DFT results

Q: What does r²SCAN give for Cr8MnZn3Se16 (No. 160)?
A: The electron density-of-states effective mass is 0.70 m₀, the effective conduction band density of states (300 K) is 1.5e+19 per cm³, the energy offset of the next same-spin conduction band is 0.01 eV, the E_CBM(opposite spin) − E_CBM is 0.03 eV, the mh is 2.6 m₀ and the effective hole mass for density of states calculations is 3.1 m₀.